{"compound": "Fe₄Co₃Ni intermetallic", "space_group": "I4/mmm", "method": "PBE", "formation energy [eV per atom]": -0.02}
{"compound": "magnesium indium arsenide (Mg₂In₃As₃)", "space_group": "P4mm", "method": "MACE-MPA-0 (machine-learned potential)", "formation energy [eV per atom]": 0.00}
{"compound": "LaInSTe", "space_group": "R3m", "method": "revTPSS", "remark": "doubtful: it includes the strain energy of another functional's geometry", "formation energy [eV per atom]": -1.22}
{"compound": "Co₃Pt₂Ni₃ intermetallic", "space_group": "P4mm", "method": "PET-OMat-S (machine-learned potential)", "formation energy [eV per atom]": -0.08}
{"compound": "Bh-ordered CoPt", "method": "revTPSS", "remark": "doubtful: it includes the strain energy of another functional's geometry", "formation energy [eV per atom]": -0.02, "measured": "CoPt (P4/mmm): formation enthalpy = -26.8 kJ/mol (ordered)"}
{"compound": "indium gallium phosphide (InGa₇P₈)", "space_group": "P3m1", "method": "PW91", "remark": "doubtful: it includes the strain energy of another functional's geometry", "formation energy [eV per atom]": -0.34}
{"compound": "hafnium vanadium nitride (HfV₃N₄)", "space_group": "Pm3̄m", "method": "PET-OMAD-S (machine-learned potential)", "formation energy [eV per atom]": -1.30}
{"compound": "Zr2FeAu3", "space_group": "R-3m", "method": "PET-OMat-S (machine-learned potential)", "formation energy [eV per atom]": -0.16}
{"compound": "HfZrNbN3", "space_group": "P-3m1", "method": "PBE", "remark": "doubtful: it includes the strain energy of another functional's geometry", "formation energy [eV per atom]": -1.57}
{"compound": "alpha′-Ag₃In", "method": "PET-OMAD-S (machine-learned potential)", "formation energy [eV per atom]": -0.05}
{"compound": "lithium aluminum hafnium oxide (LiAlHf₂O₆)", "space_group": "Pmm2", "method": "PBEsol", "remark": "doubtful: it includes the strain energy of another functional's geometry", "formation energy [eV per atom]": -2.96}
{"compound": "niobium vanadium oxide (Nb₃VO₈)", "space_group": "P2/m", "method": "PBE", "formation energy [eV per atom]": -2.55}
{"compound": "CSiTi₄", "space_group": "Imma", "method": "PBEsol", "formation energy [eV per atom]": -0.31}
{"compound": "lead niobium tin selenide (Pb₂NbSnSe₆)", "space_group": "P4/mmm", "method": "MACE-MPA-0 (machine-learned potential)", "formation energy [eV per atom]": -0.22}
{"compound": "AlAs₃In₄Sb₂", "space_group": "Cm", "method": "PBEsol", "formation energy [eV per atom]": -0.16}
{"compound": "lithium niobium arsenide (Li₇NbAs₄)", "space_group": "C2/c", "method": "PET-OMat-S+D3(BJ) (machine-learned potential)", "formation energy [eV per atom]": -0.69}
{"compound": "BeV2In2", "space_group": "Cmce", "method": "PBE", "formation energy [eV per atom]": 0.15}
{"compound": "In4P3Sb", "space_group": "P3m1", "method": "optB88-vdW", "formation energy [eV per atom]": -0.15}
{"compound": "tin zinc telluride (SnZn₃Te₄)", "space_group": "P4/mmm", "method": "rev-vdW-DF2", "formation energy [eV per atom]": -0.18}
{"compound": "cesium rubidium bismuth hydride (Cs₂RbBiH₆)", "space_group": "Fm3̄m", "method": "PET-MAD-S 1.6 (machine-learned potential)", "formation energy [eV per atom]": 0.02}
{"compound": "Hg₄SeTe₃", "space_group": "P3m1", "method": "SCAN", "formation energy [eV per atom]": -0.16}
{"compound": "ruthenium silicide (RuSi)", "space_group": "P6₃/mmc", "method": "PBE", "formation energy [eV per atom]": -0.39, "measured": "RuSi (phase not stated): formation enthalpy = -15.9 kcal/mol (298 K)"}
{"compound": "Tl2In2IClBr2", "space_group": "P4mm", "method": "LDA", "formation energy [eV per atom]": -0.83}
{"compound": "PdNiGe2", "space_group": "P4mm", "method": "r2SCAN", "remark": "doubtful: it includes the strain energy of another functional's geometry", "formation energy [eV per atom]": -0.21}